BiSSbSe₂ (P2/m, monoclinic) / HSE06+D3(BJ) (remark: doubtful: the gap is so narrow that the bands may be inverted) / harmonic mean of the directional hole effective masses: 0.111 m_e
AlGa₃InP₅ (Imm2, orthorhombic) / r2SCAN meta-GGA / harmonic mean of the directional hole effective masses: 0.264 m_e / shear modulus (VRH average): 50.18 GPa / modulus of elasticity (Hill average): 125.5 GPa / Poisson's ratio νH in the Hill approximation: 0.250 / Vickers hardness HV from an empirical formula: 7.577 GPa
Cu₄Mo₃O₁₄W (P1, triclinic) / GGA-PBEsol (remark: doubtful: the cell isn't fully relaxed) / harmonic mean of the directional hole effective masses: 1.966 m_e / shear modulus (VRH average): 19.23 GPa / modulus of elasticity (Hill average): 52.24 GPa / highest Gamma-point phonon wavenumber of the calculated cell: 930.4 cm⁻¹ / excess enthalpy over a mechanical mixture of P1̄ Cu₂Mo₂O₇ and P1̄ Cu₂W₂O₇: -1.988 meV atom⁻¹ / Poisson's ratio νH in the Hill approximation: 0.358
Pb₂SeSnTe₂ (P3m1, trigonal) / optB86b-vdW (remark: doubtful) / harmonic mean of the directional hole effective masses: 0.092 m_e
Hg₂S₂SeSn₄Te₃ (Pm, monoclinic) / GGA-PBEsol (remark: doubtful: the gap is so narrow that the bands may be inverted) / harmonic mean of the directional hole effective masses: 0.309 m_e
GaInS₂Se (Cmc2₁, orthorhombic) / r²SCAN+D3(BJ)-ATM / harmonic mean of the directional hole effective masses: 0.867 m_e
H₄Lu₃O₄ScSe₄ (Cm, monoclinic) / mBJ (remark: doubtful) / harmonic mean of the directional hole effective masses: 0.853 m_e
YAgZrS4 (Imma) / SCAN / harmonic mean of the directional hole effective masses: 0.434 m_e